Formula; Symmetry; Case; Theory; Remark; Result
Ti2Co4CuRh; P4/mmm, no. 123; -; r2SCAN meta-GGA; doubtful; volume 12.2 Å³ per atom
HfRuCl6; P-31m, no. 162; -; PBEsol+DMFT; -; calculated band gap 1.88 eV
Cs2NaMnH6; P-3m1, no. 164; -3% biaxial strain in the (0001) plane; AM05; -; net magnetic moment 0.20 μB per atom
Sc2HfZr3Zn6; I4mm; +2% biaxial strain in the (001) plane; HISS; -; density of states within about 0.4 eV of the Fermi level 0.479 states/eV per atom